Calculated properties

- hydrogen-terminated GaN(0001) surface, neutral B atom on Ga's site, 3/4 ML H, 1.05 nm² supercell: r²SCAN+rVV10 mean length of the B atom's bonds to the host (in the top atomic layer (a covered site)) 1.66 Å, mean length of the B atom's bonds to the host (in the top atomic layer (a threefold site)) 1.53 Å, average B–host bond length for B in the third atomic layer 1.65 Å, mean length of the B atom's bonds to the host (in the fifth atomic layer) 1.66 Å